DFT results

Ag7Bi3 (C2/m) | DFT (LDA) (remark: doubtful: it includes the strain energy of another functional's geometry) | formation enthalpy: 0.1 eV/atom
HgAuTa4C2 (P-6m2) | PET-OMAD-S (machine-learned potential) | formation enthalpy: -0.5 eV/atom